r²SCAN+rVV10 predicts that Cs2BeZrSe4 (Fddd) has a principal component of the electric field gradient at the cesium site of 5.98 ×10²¹ V/m², a Cs-site field-gradient asymmetry parameter of 0.75, a magnitude of the Cs quadrupole coupling constant of 0.496 MHz, a position of the highest-frequency peak in the cesium NQR spectrum of 0.100 MHz, a principal component of the electric field gradient at the beryllium site of -0.076 ×10²¹ V/m² and a Be-site field-gradient asymmetry parameter of 0.03.
r²SCAN+rVV10 predicts that scandium bromide (C2/m) has a theoretical Eg (direct) of 3.15 eV. Experimentally, ScBr3 (R-3) has an optical gap of 3.5 eV (p to d band edge, approximate, optical absorption).
DFT (r2SCAN) gives Rh5Ir (C2/m) a reflectance at 450 nm of 77 %, a reflectance at 550 nm of 82 %, a reflectance at 633 nm of 82 % and a reflectance at 650 nm of 82 %.
r²SCAN shifted to the HSE06 gap gives AuGaS2 (Pc) a refractive index n (λ → ∞) of 2.63, an ε_inf of 6.90, a n(589 nm) of 2.87, a long-wavelength Δn of 0.087, a Δn at 589 nm of 0.161 and a direct-transition absorption onset at α = 1 × 10⁴ cm⁻¹ of 2.51 eV.